hexagonal sodium tetrasulfide [P6_3/mmc] by r2SCAN+rVV10 → theoretical band gap 0.00 eV